With DFT-r2SCAN, we obtain for AlCo₄Fe₂Si (R-3m) a field gradient Vzz (Fe) of 0.06 ×10²¹ V/m², a field gradient's asymmetry (Fe) of 0.00, a field gradient Vzz (Al) of 0.14 ×10²¹ V/m², a field gradient's asymmetry (Al) of 0.00, a quadrupole coupling size (Al) of 0.481 MHz and a highest NQR line (Al) of 0.144 MHz. Calculations on Fe₄O₁₆As₃ (P-43m) with r²SCAN+U yield a field gradient Vzz (Fe) of 1.25 ×10²¹ V/m², a field gradient's asymmetry (Fe) of 0.00, a field gradient Vzz (As) of -3.17 ×10²¹ V/m², a field gradient's asymmetry (As) of 0.00, a quadrupole coupling size (As) of 23.8 MHz and a highest NQR line (As) of 11.9 MHz. With r²SCAN+U, we obtain for Pu₂Ac₂O₇ (Fd-3m) a field gradient Vzz (Ac) of -29.1 ×10²¹ V/m² and a field gradient's asymmetry (Ac) of 0.24. With r²SCAN+U, we obtain for Mn₂Cu₅O₁₀ (P-1) a field gradient Vzz (Mn) of 1.95 ×10²¹ V/m², a field gradient's asymmetry (Mn) of 0.03, a quadrupole coupling size (Mn) of 15.6 MHz and a highest NQR line (Mn) of 4.67 MHz. With DFT-r2SCAN, we obtain for PbLi₂Rb₂O₄ (C2/m) a field gradient Vzz (Rb) of -5.60 ×10²¹ V/m², a field gradient's asymmetry (Rb) of 0.13, a quadrupole coupling size (Rb) of 18.1 MHz, a highest NQR line (Rb) of 9.07 MHz, a field gradient Vzz (Li) of -0.145 ×10²¹ V/m² and a field gradient's asymmetry (Li) of 0.45. With DFT-r2SCAN, we obtain for TiPd3Al2 (P4/mmm) a field gradient Vzz (Ti) of 0.96 ×10²¹ V/m², a field gradient's asymmetry (Ti) of 0.00, a quadrupole coupling size (Ti) of 5.74 MHz, a highest NQR line (Ti) of 1.23 MHz, a field gradient Vzz (Al) of 0.13 ×10²¹ V/m² and a field gradient's asymmetry (Al) of 0.00. Calculations on BaAuPuTe3 (Cmcm) with r²SCAN+rVV10 yield a field gradient Vzz (Ba) of -2.17 ×10²¹ V/m², a field gradient's asymmetry (Ba) of 0.00, a quadrupole coupling size (Ba) of 12.4 MHz and a highest NQR line (Ba) of 6.20 MHz. With r²SCAN+U, we obtain for Ba3ZnPu2O9 (P-3m1) a field gradient Vzz (Zn) of 0.102 ×10²¹ V/m², a field gradient's asymmetry (Zn) of 0.00, a quadrupole coupling size (Zn) of 0.302 MHz and a highest NQR line (Zn) of 0.091 MHz.